Computed values

La9YMg2 [P4/mmm] by r²SCAN → formation enthalpy -0.01 eV/atom
Ca6Mg2O [Fm-3m] by r²SCAN → incompressibility 30 GPa
Sr3Au4Sb4 [Immm] by r2SCAN+rVV10 → cell volume per atom 27.0 A^3/atom
Na2LaCeF8 [I-4m2] by r2SCAN+U shifted to the HSE06 gap → ordinary refractive index at 589 nm 1.46, real part of the refractive index for E ∥ c at 589 nm 1.47